formula & case & functional & remark & C_Q(¹¹⁵In) [MHz] \\
\hline
non-crystalline In–Ga–Zn oxide with [In]:[Ga]:[Zn] = 2:1:1 & In atom (bonded to 5 O; 3.75 Å from the defect) at interstitial H (charge -1; as H on metal; nearest metals Ga at 1.7 Å, Ga at 1.7 Å, Ga at 2.8 Å, Ga at 3.1 Å and Zn at 3.3 Å) & LAK on r2SCAN geometries & such values missed their lab check, which had only other elements; a learned potential made the glass; usually not the lowest form at this charge; the sign means little, as η is near 1 & -157 \\